{"compound": "Sn4PbGe5", "space_group": "R3m", "method": "rSCAN", "E_form [eV per atom]": 0.11}